Simulation summary

Ca₂Co₂SnSi (space group P2₁/m, monoclinic) (superlattice, 2/2 stacking) was studied in PBEsol, where its enthalpy of formation equals -0.46 eV atom⁻¹.
Within PBEsol, Y₃Sc₃Zn₂N₂ (space group R3̄m, rhombohedral) (superlattice, 2/2 stacking) is found to have an enthalpy of formation of -0.92 eV atom⁻¹.
Within PET-OMat-S (machine-learned potential), Sn₃Pb₃S₂Te₄ (space group Pm, monoclinic) is found to have an enthalpy of formation of -0.38 eV atom⁻¹.
Within r2SCAN-L, YCoFeSi₂ (space group I4̄m2, tetragonal) (remark: doubtful: it includes the strain energy of another functional's geometry) is found to have an enthalpy of formation of -0.69 eV atom⁻¹.
zinc gallium selenide (space group P4̄2m, tetragonal) was studied in LDA (remark: doubtful: it includes the strain energy of another functional's geometry), where its enthalpy of formation equals -0.59 eV atom⁻¹.
Ni4SnBiSb2 (space group Pmm2) (2 + 2 superlattice) was studied in PET-OMat-S (machine-learned potential), where its enthalpy of formation equals -0.08 eV atom⁻¹.
MoWFe₂Pt₄ (space group P4/mmm, tetragonal) (superlattice, 1/1 stacking) was studied in LDA, where its enthalpy of formation equals -0.24 eV atom⁻¹.
Within WC, Na2SrS2 (space group P-3m1) (remark: doubtful: it includes the strain energy of another functional's geometry) is found to have an enthalpy of formation of -1.62 eV atom⁻¹.
Ti₃V₃MoFe (space group R3̄, rhombohedral) (superlattice, 2/2 stacking) was studied in r²SCAN, where its enthalpy of formation equals 0.08 eV atom⁻¹.
CrMoP₂ (space group P3̄m1, trigonal) (superlattice, 1/1 stacking) was studied in r²SCAN, where its enthalpy of formation equals -0.52 eV atom⁻¹.
Ti₃Nb₃Si₂ (space group P2₁/m, monoclinic) (superlattice, 2/2 stacking) was studied in PET-MAD-S 1.6 (machine-learned potential), where its enthalpy of formation equals -0.35 eV atom⁻¹.
Within r²SCAN, cobalt disilicide (space group I4/mcm, tetragonal) is found to have an enthalpy of formation of -0.22 eV atom⁻¹. Experiment gives CoSi2 (Fm-3m) a formation enthalpy of -24.6 kcal/mol (298 K).
Within WC, Sr₄RhAu (space group Pmmn, orthorhombic) (superlattice, 2/2 stacking) is found to have an enthalpy of formation of -0.33 eV atom⁻¹.
Sc₄AuCuAgCd (space group R3̄m, rhombohedral) (superlattice, 2/2 stacking) was studied in PBEsol, where its enthalpy of formation equals -0.43 eV atom⁻¹.
Hf2Zr2CN2 (space group I-4m2) (1 + 1 superlattice) was studied in PET-MAD-S 1.6 (machine-learned potential), where its enthalpy of formation equals -1.49 eV atom⁻¹.
MnNiN (space group P21212) (2 + 2 superlattice) was studied in PBEsol, where its enthalpy of formation equals -0.21 eV atom⁻¹.